Simulation summary

Ga₃PtRh (Immm) by r2SCAN => real part of the relative permittivity at 633 nm -4.5, imaginary part of the dielectric constant at a wavelength of 633 nm 18